Simulation summary

At the LAK on r2SCAN geometries level, an In atom (bonded to 5 O and 1 H; to 6 O without the defect; 2.13 Å from the defect) at an O vacancy holding two H (charge 0; as two H on metals; the missing O was bonded to 2 In, 1 Ga and 1 Zn; nearest metals In at 2.0 Å, Ga at 2.3 Å, In at 2.5 Å, Zn at 2.5 Å and Zn at 3.4 Å) in low-density amorphous InGaZnO4 (4.75 g/cm³) (remark: such values missed their lab check, which had only other elements; a learned potential made the glass) shows a ¹¹⁵In nuclear quadrupole coupling constant (C_Q) of 213 MHz.